At the r²SCAN shifted to the HSE06 gap level, W₂CuLuO₈ (P2/c) shows a computed onset above band gap of 0.23 eV, an onset of direct absorption at 10 per μm of 2.47 eV, a direct absorption at 589 nm of 0.00 per μm and an efficiency of an ideal solar cell 0.5 μm thick by direct absorption of 14.7 %.